Calculated properties

| formula | system | functional | remark | result |
|---|---|---|---|---|
| Ge_2O≡Ge dangling bond near the Ge(001)/HfO<sub>2</sub> interface | 0.4 Å into the Ge from interface 2, the lower (001) face of Ge against HfO2, total charge 0, reaction: among the atoms of Ge-H + HF, a step that breaks Ge-H, O-Hf, Hf-O, O-H and Hf-F and forms Ge-F, Hf-O and H-H | HISS | one path at one site in one model; an end point may not be fully relaxed; may include a change elsewhere in the stack; the path dips below its start; not checked against measurements | energy of the initial state with respect to a lone neutral passivated site and a free HF molecule -1.06 eV |
| Ge dangling bond bonded to two Si atoms and one Ge atom near the interface between SiO<sub>2</sub> and fully relaxed Si<sub>0.5</sub>Ge<sub>0.5</sub>(001) | 0.9 Å into the Si0.5Ge0.5 from interface 1, total charge 0, reaction: Ge-H + HF → Ge-F + H2 | r2SCAN meta-GGA | one path at one site in one model; not checked against measurements | energy of the initial state with respect to a lone neutral passivated site and a free HF molecule -0.25 eV; energy of the transition state with respect to a lone neutral passivated site and a free HF molecule 1.55 eV; energy of the reaction end point, taking the isolated charge-neutral passivated site plus HF(g) as zero 0.63 eV; reaction energy for infinitely separated reactants and products -0.38 eV |